First-principles data

formula  space group  case  functional  result
orthorhombic PdReS4  Imma, No. 74  -  r²SCAN+rVV10  density of states within about 0.4 eV of the Fermi level 0.559 states/eV per atom
ScNb3  P2/m  -3% uniaxial strain along [100]  PBEsol  volume 18.2 Å³ per atom